SnCd3Zn2O6 (P3m1) | DFT-r2SCAN | density of states within about 0.4 eV of the Fermi level: 0.055 states/eV per atom
hexagonal Ni4GeSi (#187) | DFT-PBEsol | density: 8.432 g/cm³ | mean distance to the nearest neighbour: 2.322 Å | lattice constant a: 3.921 Å | lattice constant c: 4.963 Å | mean distance from the Ni site to its first shell of neighbours: 2.514 Å